First-principles data

cupric sulfide [P6$_3$/mmc] | WC (remark: doubtful: it includes the strain energy of another functional's geometry) | E − E(C2/m): 47.82 meV atom⁻¹
wurtzite indium monoantimonide [P6$_3$mc] | PET-MAD-S 1.6 (machine-learned potential) | E − E(C2/m): -355.6 meV atom⁻¹
SbS$_2$ [C2/m], C2 before optimization | PET-OMAD-S (machine-learned potential) (remark: doubtful: it includes the strain energy of another functional's geometry) | E − E(C2/m): -0.15 meV atom⁻¹
cobalt monogermanide [F-43m] | RPA@r²SCAN | E − E(C2/m): 802.0 meV atom⁻¹